Simulation summary

Ag2MnO3 in C2/m
functional: DFT-r2SCAN
largest atom-resolved magnetic moment: 2.55 Bohr magnetons
μ_0M_s: 0.00 T
ferromagnetic stabilization energy relative to the lowest competing magnetic order: -23 meV per magnetic atom

BaCdTi2O6 in Fm-3m, cubic
functional: DFT-HSE06
heat of formation: -2.68 eV per atom

β′-MoO3(001) slab in P21/c, monoclinic
functional: DFT-r2SCAN
IP: 8.03 eV
experiment: MoO3 (Pnma): ionisation energy = 9.5 eV

CaHgO2 in C2/m, monoclinic
functional: r²SCAN+rVV10
bulk modulus B0: 53 GPa